InAl2P3(100) slab (No. 119), slab thickness = 5.9 Å by optB88-vdW (remark: doubtful: it includes the strain energy of another functional's geometry) => specific surface energy 1.0 J m⁻²
InAl2N3(11-20) slab (No. 156), slab thickness = 4.9 Å by DFT (LDA) => conduction band minimum below the vacuum level 4.4 eV